Calculated properties

Compound & System & Theory & Remark & Solute segregation energy to the energetically preferred site from a substitutional site in bulk RuAl (negative if bound) [eV] \\
\hline
S-for-Al substitution at the Σ9 (221)[1-10] STGB of CsCl-type RuAl & 0.80 nm² per solute atom & r²SCAN & not checked against measurements & -0.80 \\